DFT results

With HISS, we obtain for CaZnAl (space group P-62m) a density of states within about 0.2 eV of the Fermi level of 0.331 states/eV per atom.
Calculations on BaPt₃Cu₂ (space group P6/mmm) with TM yield a density of states within about 0.2 eV of the Fermi level of 0.487 states/eV per atom.